{"formula": "CH₃-functionalized α-cristobalite SiO₂(101) with 4.9 Si–CH₃ sites/nm²", "case": "surface C atom (bonded to 3 H, and to C of the adsorbate; 1.8 Å above the adsorbate-free surface's top heavy atom) beside reacted acetylacetone (enol) (turned into C6H11O2 (with CH3 from the slab, on Si)), coverage 0.61 × 10¹⁴ cm⁻²", "xc": "PBEsol ΔSCF on r²SCAN+rVV10 geometries", "remark": "its lab check passed, but had no case like this; other products may be lower", "core-level C 1s binding energy (from the vacuum level of the adsorbate-free surface, calibrated to one measured line) [eV]": 289.52}